First-principles data

crystal	system	functional	remark	segregation energy from its most stable site in bulk Rh (negative if bound) (most stable site) [eV]
C-doped Σ5 (001) twist grain boundary of fcc Rh	areal solute density 1.38 atoms/nm²	RPBE	the same calculation in r2SCAN missed its lab check	-0.46